Simulation summary

With r2SCAN+rVV10, we obtain for the (1-11) surface of BaAg2VSe3S (space group P1) (ending in SeS over BaAg2V) a work function Φ of 5.07 eV. With r²SCAN, we obtain for the (10-1) surface of CaBiO3 (space group P21/c) (ending in O over O and O, from the bulk band edges) an ionization potential (IP) of 4.99 eV. With r²SCAN, we obtain for the (0001) surface of Sr3GeN3 (space group R-3, No. 148) (3 Sr termination above Ge) an isotropic surface stress f (tensile positive) of -0.3 N/m. Calculations on a Cu(Cd) center in Cu2CdGeSe4 (space group Pmn21, No. 31) with DD-RSH-CAM yield an acceptor ionization energy (0/-) of 0.61 eV and a (0/-) acceptor level below the conduction band of 0.74 eV. Calculations on a Cl(O) center in monoclinic AlNbO4 (4i Wyckoff site with reduced coordinates (0.14, 0, 0.03)) with r2SCAN with HSE06 band edges yield a no-phonon line energy for hole trapping by the defect in charge state 0 of 4.03 eV, a reorganisation energy λ for hole capture by a centre of charge 0 of 0.59 eV, an avg. phonon energy (h⁺ capture at q = 0) of 99 meV, a classical barrier for nonradiative hole capture in charge state 0 of 5.07 eV, a luminescence peak if a centre of charge 0 captures a hole radiatively of 3.44 eV and a PL band width W(300 K) for hole capture by the 0 state of 0.58 eV. With r2SCAN+rVV10 with HSE06 band edges, we obtain for I on O's site in K3OI (space group Pm-3m) a (+/0) donor level above the valence band of 2.30 eV and a donor ionization energy (+/0) of 0.08 eV. Calculations on the (0001) surface of SmCuSn (space group P63mc, No. 186) (a half layer of Sm termination above Sn) with r²SCAN yield a work function Φ of 2.40 eV. Calculations on the (001) surface of scheelite-type CaMoO4 (2 O termination above CaMo, from the bulk band edges) with r²SCAN yield an ionization potential (IP) of 7.80 eV. With r2SCAN with HSE06 band edges, we obtain for O vacancy in Hf7ZrO16 (space group P-1) (site 2i at 0.24 0.95 0.36, in the growth that favours it most) (remark: further charges may be stable) a midgap formation energy of -0.58 eV. Calculations on a Fe(Cd) center in HgCd2S3 (space group Cmc21, No. 36) (under the most favorable growth conditions for the defect) with r2SCAN+rVV10 with HSE06 band edges (remark: further charges may be stable) yield a formation energy (charge +1, Fermi level at VBM) of -0.68 eV, a formation energy (charge 0, Fermi level at VBM) of 0.38 eV and a formation energy (charge -1, Fermi level at VBM) of 2.65 eV. With RPA+ on r2SCAN's orbitals, we obtain for carbon hopping between interstitial positions in bixbyite Y2O3 (q=+4) (remark: this method missed its lab check) an E_m (3D) of 2.08 eV. With r2SCAN+rVV10, we obtain for Sr2IrC (space group Immm, No. 71) an exfoliation energy normalised by in-plane area of 47.3 meV/Å^2, an exfoliation energy of 183 meV/atom, a N(E_F) of the monolayer of 0.76 per eV per atom, a monolayer WF of 3.02 eV and a layer thickness z_max − z_min from atomic coordinates of 3.47 Å. Calculations on the (101) surface of Rb2BiMoO4(PO4) (space group Ibca, No. 73) (a half layer of O termination above O, a half layer of O and Rb, from the bulk band edges) with HSE yield an EA of 2.56 eV. With r²SCAN, we obtain for Lu on Hf's site next to Si on Hf's site in monoclinic HfO2 (space group P21/c) an acceptor ionization energy (0/-) of 0.36 eV. With r²SCAN, we obtain for the (Mg(Ga) + Mg(Ga)) complex in zinc blende GaAs an E(d = 5.67 Å) − E(nearest pair) for q = -2 (lowest found) of -0.09 eV. Calculations on P vacancy in chalcopyrite ZnSiP2 (space group I-42d) with HSE yield a (+/0) donor level above the valence band of 0.94 eV, a donor ionization energy (+/0) of 1.05 eV, an acceptor ionization energy (0/-) of 1.17 eV and a (0/-) acceptor level below the conduction band of 0.82 eV. Calculations on a neutral Zn vacancy in La6ZnSb2 (space group P-62m) (Zn-rich) with r2SCAN+rVV10 yield a formation energy E_f of 1.16 eV. Calculations on the (Mg(Si) + Ti(Si)) complex in 4H-SiC with HSE (remark: another spin is within 0.1 eV) yield a total spin moment for q = +1 of 3 μ_B and a total spin moment for q = 0 of 2 μ_B. With HSE, we obtain for the (010) surface of FeAlF5 (space group Immm, No. 71) (F termination above FeAlF3, from the bulk band edges) an EA of 2.35 eV. Calculations on the (40-1) surface of Si2TeSe3 (space group Cm) (ending in Se over Te, from the bulk band edges) with HSE yield an ionization potential (IP) of 5.87 eV. With r2SCAN with HSE06 band edges, we obtain for a Zr(La) center in delafossite LaCuO2 (under the most favorable growth conditions for the defect) a midgap formation energy of 1.79 eV. With DD-RSH-CAM, we obtain for an O(As) center in BeAs2 (space group C2/c, No. 15) (on the 8f position with (x, y, z) = (0.17, 0.06, 0.93)) an acceptor ionization energy (0/-) of 0.35 eV, a (0/-) acceptor level below the conduction band of 0.65 eV, a (-/2-) double acceptor level above the valence band of 0.87 eV and a (-/2-) double acceptor level below the conduction band of 0.13 eV. With HSE, we obtain for a V(H) center in C19H20O (space group Cmc21, No. 36) (crystallographic site 8b, atomic coordinates (0.09, 0.03, 0.13)) a (+/0) donor level above the valence band of 1.09 eV, a donor ionization energy (+/0) of 3.29 eV, an acceptor ionization energy (0/-) of 3.61 eV and a (0/-) acceptor level below the conduction band of 0.77 eV. Calculations on the (Al(Ga) + N(O)) complex in InGaZnO4 (space group P2/m, No. 10) (ordered alloy) with HSE yield a total spin moment for q = +2 of 1 μ_B, a total spin moment for q = 0 of 1 μ_B and a total spin moment for q = -1 of 0 μ_B.